An O atom (bonded to 2 Ga and 1 Zn at 1.83 to 2.07 Å) in InGaZnO4 (amorphous, quench rate = 270 K/ps) (no defects, quench #8) was studied in r2SCAN (remark: such values missed their lab check; a learned potential made the glass), where its oxygen-17 quadrupolar coupling C_Q equals 3.38 MHz and its EFG asymmetry parameter η equals 0.81. CHCCCH2CHC* → CCHCH2CC* + CH* on Ir(111) was studied in RPBE//rev-vdW-DF2 (remark: not checked against measurements), where its reaction energy E_rxn, non-interacting separate adsorbates equals -0.14 eV. A Ga atom (bonded to 5 O; 3.88 Å from the defect) at interstitial H (charge -1; as H on metal; nearest metals Zn at 1.8 Å, In at 1.8 Å, Ga at 2.5 Å, Ga at 3.1 Å and In at 3.2 Å) in amorphous In-Ga-Zn oxide (In:Ga:Zn = 2:2:1) was studied in r2SCAN (remark: such values missed their lab check; a learned potential made the glass; usually not the lowest form at this charge), where its ⁷¹Ga quadrupole coupling constant (C_Q) equals 16.0 MHz and its EFG asymmetry parameter η equals 0.64. the step in which adsorbed TiI4 and adsorbed AlH3 react to give adsorbed AlH3I and adsorbed TiI3 on Al-terminated Al3Ti(110) was studied in rev-vdW-DF2 (remark: this method missed its lab check; no saddle was found on the path), where its proposed-path barrier height with the reactants adsorbed far apart as the zero of energy equals 0.53 eV.